First-principles data

La3TiBi5 [P63/mcm] by LDA (remark: doubtful) => near-Fermi-level density of states (DOS, window half-width ≈ 0.4 eV) 0.427 states/eV per atom
SrPdIn4 [P21/m], silver at the palladium position, 1 in 4 by optB88-vdW => near-Fermi-level density of states (DOS, window half-width ≈ 0.4 eV) 0.394 states/eV per atom
HfCuAl2 [P4/mmm], vanadium at the hafnium position, 1 in 8 by HSE06 => near-Fermi-level density of states (DOS, window half-width ≈ 0.4 eV) 0.294 states/eV per atom
Ni3CuAl2 [P4/mmm], neutral vacant nickel site (next to 8 Al and 6 Ni), 24-atom cell by PBEsol (remark: doubtful: the average over energy may be far from the value at the Fermi level itself, and can even change the other way) => near-Fermi-level density of states (DOS, window half-width ≈ 0.4 eV) 0.468 states/eV per atom
In9GaSn2 [P4/mmm], neutral indium-on-tin antisite, 24-atom cell by r²SCAN-L => near-Fermi-level density of states (DOS, window half-width ≈ 0.4 eV) 0.492 states/eV per atom
LaCo4B4 [P42/n] by r2SCAN => near-Fermi-level density of states (DOS, window half-width ≈ 0.4 eV) 0.509 states/eV per atom
Ti4VC2N3 [R3m] by SCAN+rVV10 => near-Fermi-level density of states (DOS, window half-width ≈ 0.4 eV) 0.388 states/eV per atom
MgYPd2 [P4/mmm], Sn substituting for Mg, 1 in 8 by mBEEF => near-Fermi-level density of states (DOS, window half-width ≈ 0.4 eV) 0.404 states/eV per atom
Ba2PdCuAl6 [R-3m], neutral vacant copper site, 40-atom cell by PBEsol => near-Fermi-level density of states (DOS, window half-width ≈ 0.4 eV) 0.352 states/eV per atom
SrCuO2 [Cmcm], hydrogen at the oxygen position (3-fold site), 1 in 16 by WC => near-Fermi-level density of states (DOS, window half-width ≈ 0.4 eV) 0.189 states/eV per atom
Ba5Ga5Sn [P-6m2] by r2SCAN => near-Fermi-level density of states (DOS, window half-width ≈ 0.4 eV) 0.360 states/eV per atom
Co2PdPtNi8 [C2/m] by r2SCAN => near-Fermi-level density of states (DOS, window half-width ≈ 0.4 eV) 1.027 states/eV per atom, spin polarization P close to the Fermi level -72.83 %, polycrystalline shear modulus in the Voigt-Reuss-Hill approximation 85.34 GPa, aggregate Young's modulus Y (VRH) 225.2 GPa, maximum zone-centre phonon frequency ω_max of the modelled cell 282.4 cm^-1, largest local magnetic moment (spin contribution) 2.064 μ_B
Mg2YPt9 [P4/mmm], cadmium at the magnesium position, 1 in 4 by PBEsol => near-Fermi-level density of states (DOS, window half-width ≈ 0.4 eV) 0.769 states/eV per atom
ScHfZr6 [P-6m2], neutral hafnium-on-zirconium antisite (site 2 of 2), 24-atom cell by LDA => near-Fermi-level density of states (DOS, window half-width ≈ 0.4 eV) 1.030 states/eV per atom
InBP2 [P3m1] by HSE03 => near-Fermi-level density of states (DOS, window half-width ≈ 0.4 eV) 0.067 states/eV per atom
AuAsTe [P21/c] by LDA => near-Fermi-level density of states (DOS, window half-width ≈ 0.4 eV) 0.281 states/eV per atom
AgSn2InTe4 [P2/m], neutral Ag interstitial, 32-atom cell by PBEsol => near-Fermi-level density of states (DOS, window half-width ≈ 0.4 eV) 0.363 states/eV per atom
Ti4N3 [Cmmm], tungsten at the titanium position (5-fold site), 1 in 16 by r²SCAN+SOC => near-Fermi-level density of states (DOS, window half-width ≈ 0.4 eV) 0.483 states/eV per atom
Sc3Pd12Sb [P4/mmm], neutral antimony-on-palladium antisite (site 2 of 5), 32-atom cell by vdW-DF3-opt2 => near-Fermi-level density of states (DOS, window half-width ≈ 0.4 eV) 0.528 states/eV per atom
Sr2Zn3Al5 [P-4m2], neutral aluminum-on-zinc antisite (4-fold site), 30-atom cell by PBEsol => near-Fermi-level density of states (DOS, window half-width ≈ 0.4 eV) 0.329 states/eV per atom
Mg2La3C [P2/m] by mBEEF (remark: doubtful: the average over energy may be far from the value at the Fermi level itself, and can even change the other way) => near-Fermi-level density of states (DOS, window half-width ≈ 0.4 eV) 0.773 states/eV per atom
1T-SiTe2 [P-3m1] by HSEsol (remark: doubtful) => near-Fermi-level density of states (DOS, window half-width ≈ 0.4 eV) 0.285 states/eV per atom
Nb2In [P21/m] by PBEsol (remark: doubtful: it relaxed to a cell whose proportions differ from the given one's by over 8%) => near-Fermi-level density of states (DOS, window half-width ≈ 0.4 eV) 0.705 states/eV per atom
rock-salt tantalum carbide [Fm-3m], scandium at the tantalum position, 1 in 27 by r2SCAN => near-Fermi-level density of states (DOS, window half-width ≈ 0.4 eV) 0.278 states/eV per atom
Zr3MoSi2 [Pmc21] by PBEsol => near-Fermi-level density of states (DOS, window half-width ≈ 0.4 eV) 0.702 states/eV per atom
Ca2Rh3Zn [R-3m], Li substituting for Zn, 1 in 4 by HSE06 => near-Fermi-level density of states (DOS, window half-width ≈ 0.4 eV) 0.459 states/eV per atom
Nb4GeSe8 [P-1], neutral vacant selenium site (site 1 of 4), 26-atom cell by HSE06 => near-Fermi-level density of states (DOS, window half-width ≈ 0.4 eV) 0.274 states/eV per atom
Sc8ZnPt15 [C2] by OFR2 => near-Fermi-level density of states (DOS, window half-width ≈ 0.4 eV) 0.274 states/eV per atom
Ag3O [P-31m] by PBEsol => near-Fermi-level density of states (DOS, window half-width ≈ 0.4 eV) 0.220 states/eV per atom
La2Co5B4 [Fmmm] by r2SCAN => near-Fermi-level density of states (DOS, window half-width ≈ 0.4 eV) 0.431 states/eV per atom
Sc4IrPt2Zn [R-3m], neutral vacant scandium site (8-fold site), 32-atom cell by EV93 => near-Fermi-level density of states (DOS, window half-width ≈ 0.4 eV) 0.514 states/eV per atom
SrMg2ScAu4 [R-3m] by SOGGA => near-Fermi-level density of states (DOS, window half-width ≈ 0.4 eV) 0.534 states/eV per atom